Formula & System & Method & Remark & Result \\
\hline
second intermediate in the aqueous cleavage of the Si-O bond of SiF3-OSi(OH)3 (a cluster model of SiO2) by water (helped by H2SO4) & 3 further explicit waters, etchant at 1 mol/L, its parts already together, associative path; at this point: adduct & ωB97M-V/SMD//B3LYP-D4 & - & Wiberg index of the scissile Si–O bond to the leaving group 0.67; intrinsic atomic orbital (IAO) charge on the Si center 2.01 e; IAO partial charge of the leaving oxygen atom -1.02 e \\
InGaZnO$_{4}$ in a low-density amorphous state at 4.75 g/cm³ & O atom (bonded to 1 In and 2 Ga; 2.92 Å from the defect) at interstitial H (charge -1; as H on metal; nearest metals Ga at 1.5 Å, In at 3.0 Å, Ga at 3.2 Å, Ga at 3.4 Å and Ga at 3.5 Å) & r²SCAN & not checked against measurements; a learned potential made the glass; usually not the lowest form at this charge; without the cell's charged background, about 0.2 eV higher per unit of positive charge; with the core hole its sign may differ & initial-state O 1s core-level shift (CLS) from the mean O binding energy in the defect-free film 0.12 eV; initial-state O 1s core-level binding energy shift relative to the same atom in the defect-free structure -0.06 eV \\